Within r²SCAN, an In atom (neighbours O at 2.02, 2.02, 2.10 and 2.21 Å; H at 2.12 Å; nearest metal Zn at 2.93 Å; 2.12 Å from the defect) at an O vacancy holding two H (charge +1; as two H on metals; the missing O was bonded to 2 In, 1 Ga and 1 Zn; nearest metals In at 2.1 Å, Zn at 2.2 Å, Ga at 2.3 Å, In at 2.7 Å and Zn at 3.1 Å) in amorphous InGaZnO4 (remark: a learned potential made the glass; the structure isn't a minimum in HSE06; this form is never the stable one in HSE06) is found to have a s-orbital spin population in the atom's PAW sphere of -0.005 electrons, a p-orbital spin population in the atom's PAW sphere of -0.002 electrons and a spin-up minus spin-down d occupation in the atom's PAW sphere of 0.006 electrons.